Calculated properties

Within HSE06, vacant As site near the boundary between HfO<sub>2</sub> and GaAs(110) (GaAs side of interface 1 (upper (110) face, against HfO<sub>2</sub>), 7.1 Å deep, coordinated by 4 Ga) (remark: one site in one model; a metastable level; this method missed its lab check; includes rebonding) is found to have a vertical level above valence band of GaAs (charge 0 to -1) of 1.17 eV, a relaxation energy after the vertical transition (charge 0 to -1) of 0.63 eV, a vertical level above valence band of GaAs (charge -1 to 0) of 0.01 eV, a relaxation energy after the vertical transition (charge -1 to 0) of 0.53 eV and a mass-weighted displacement ΔQ between the charge states (0/-1) of 14.9 amu^½ Å.
a Ga vacancy near the interface of Al2O3 on Ga-terminated GaAs(001) (0.8 Å into the GaAs from interface 1, the upper cation-terminated (001) face of GaAs against Al2O3, at a site bonded to 2 As + 2 O) was studied in HSE06 (remark: one site in one model; one charge is only metastable; this method missed its lab check; includes rebonding), where its vertical level above valence band of GaAs (charge 0 to -1) equals 0.41 eV, its relaxation energy after the vertical transition (charge 0 to -1) equals 0.49 eV and its mass-weighted displacement ΔQ between the charge states (0/-1) equals 5.2 amu^½ Å.